First-principles data

compound, space group, case, functional, remark, result
Ca3SiO, Imma, "Si antisite on the O site (Si_O), in the growth that favours it most", r²SCAN with HSE06 band edges, further charges may be stable, formation energy with Fermi level at valence band top (charge +2) 3.92 eV; formation energy with Fermi level at valence band top (charge +1) 3.84 eV; formation energy with Fermi level at valence band top (charge 0) 4.07 eV; formation energy with Fermi level at valence band top (charge -1) 4.21 eV; formation energy with Fermi level at valence band top (charge -2) 4.75 eV
ordered Mg0.5Zn0.5Se, Pmn21, "Li-for-Mg substitution (Li_Mg), in the growth that favours it most", r²SCAN+rVV10 with HSE06 band edges, further charges may be stable, formation energy with Fermi level in mid gap 0.08 eV
(1 0 0)-oriented Ca3Ga2P4 surface, C2/c, "top layer Ga, then P", r2SCAN, -, outer atoms move out from slab middle (Ga) -0.43 Å
(1 1 0)-oriented Sc5Sb4Te surface, I4/m, "top layer ScSb, then ScSb and ScSb", r²SCAN+rVV10, -, work function 4.2 eV
Ba2MgAs2, Cmc21, "As vacancy, site 4a at 0 0.44 0.8", DD-RSH-CAM, -, transition level above valence band (+3/+2) 0.14 eV; transition level below conduction band (+3/+2) 1.45 eV; transition level above valence band (+2/+1) 0.80 eV; transition level below conduction band (+2/+1) 0.80 eV
RbNiBr3, P63/mmc, "(21-30) surface, ending in half a plane of Ni over 2 Br, from the bulk band edges", HSE06, -, electron affinity 3.3 eV
SnxZr1−xO2 (x = 0.881), P42/mnm, disordered solid solution, HSE06, -, calculated band gap 3.2 eV
(0 1 0)-oriented La2MgZnS5 surface, Cmc21, "top layer S, then Mg", r2SCAN, -, tensile surface stress averaged over directions 2.2 N/m
Ba2CuF6, I4/mmm, -, r2SCAN, -, energy above hull 12 meV/atom; cohesive energy 4.89 eV/atom; density 5.60 g/cm³
(1 1 0)-oriented GaRuSbO6 surface, P42nm, "top layer O (out of 3 O), then 2 O (out of 3 O) and Ga2Ru2Sb2O6", r2SCAN, -, empty surface states below conduction bottom 0.47 eV; tensile surface stress averaged over directions 0.4 N/m
Nb2Pd3Se8, Pbam, "Se vacancy, site 4h at 0.07 0.38 0.5, in the growth that favours it most", r²SCAN with HSE06 band edges, -, formation energy with Fermi level in mid gap 1.33 eV
anti-Ruddlesden-Popper Sr4P2O, I4/mmm, "(101) surface, ending in half a plane of SrO over Sr, from the bulk band edges", r²SCAN+rVV10, -, electron affinity 1.0 eV
(0 1 0)-oriented Ca3Ge2As4 surface, P21/c, "top layer Ca2As2, then Ge", r2SCAN, -, tensile surface stress averaged over directions 0.7 N/m
(1 0 1)-oriented BaMg2Sb2 surface, I4/mmm, "top layer a half layer of Ba, then Mg, from the bulk band edges", r²SCAN+rVV10, -, ionization energy 2.8 eV
AgNb3O8, Ibam, "Ag monovacancy (V_Ag), in equilibrium with the phases into which the crystal would decompose", r²SCAN with HSE06 band edges, further charges may be stable, formation energy with Fermi level at valence band top (charge -1) 1.78 eV
NaAlH4, I41/a, "(101) surface, ending in H over H, Al and H", r2SCAN, -, calculated gap at face 5.02 eV
W3NiB3, Cmcm, "(001) surface, ending in half a plane of Ni over WB", r2SCAN, -, work function 4.8 eV
(1 0 0)-oriented Pd5CdP surface, P4/mmm, "top layer a half layer of Pd2Cd, then Pd3P", r2SCAN, -, outer atoms move out from slab middle (Pd) -0.17 Å; outer atoms move out from slab middle (Cd) -0.06 Å
cerussite (lead carbonate), Pnma, "F-for-O substitution (F_O), site 8d at 0.09 0.04 0.82, in the growth that favours it most", r²SCAN with HSE06 band edges, -, formation energy with Fermi level at valence band top (charge +1) -1.20 eV; formation energy with Fermi level at valence band top (charge 0) 2.40 eV; formation energy with Fermi level at valence band top (charge -1) 5.14 eV
silicon (Si), -, pair made of Ge at a substitutional site and Se at a substitutional site (Ge_Si–Se_Si), r2SCAN, -, binding energy (positive if they attract) (Ge_Si(0) + Se_Si(+2) → Ge_Si–Se_Si(+2)) 0.08 eV; binding energy (positive if they attract) (Ge_Si(0) + Se_Si(+1) → Ge_Si–Se_Si(+1)) 0.05 eV; binding energy (positive if they attract) (Ge_Si(0) + Se_Si(0) → Ge_Si–Se_Si(0)) 0.04 eV
SrCaTe2, R-3m, "(10-14) surface, ending in SrCaTe2 over SrCaTe2, from the bulk band edges", r²SCAN+rVV10, -, ionization energy 4.7 eV
(01-12)-oriented Y3ZrO6 surface, R-3, "top layer YO2, then Y, from the bulk band edges", r2SCAN, -, electron affinity 3.2 eV
anticotunnite lithium oxide, -, "H at an interstitial site (H_i), in the growth that favours it most", r²SCAN with HSE06 band edges, -, formation energy with Fermi level at valence band top (charge +1) -1.37 eV; formation energy with Fermi level at valence band top (charge 0) 3.67 eV; formation energy with Fermi level at valence band top (charge -1) 6.85 eV
SrCaTeSe, R3m, Se vacancy, r²SCAN+rVV10 with HSE06 band edges, further charges may be stable, zero phonon line (electron capture at charge +2) 1.59 eV; relaxation energy (electron capture at charge +2) 0.44 eV; mean phonon energy (electron capture at charge +2) 18 meV; lower bound on the Huang Rhys factor (electron capture at charge +2) 24.8; classical barrier to nonradiative capture (electron capture at charge +2) 0.76 eV; emission peak if radiative (electron capture at charge +2) 1.15 eV